Computed values

Within rev-vdW-DF2, AlH$_3$Cl adsorbed on the Al/Cu-terminated (001) surface of η2-CuAl, indexed with b < c < a is found to have a d(Al_ads–Cu_surf), shortest of 2.62 Å, a d$_{min}$(Al_ads-Al_surf) of 2.70 Å, a d(H_ads–Al_surf), shortest of 1.69 Å, a d_Al–Cl of the adsorbed species of 2.13 Å and a max. Al-H bond length (adsorbate) of 1.83 Å.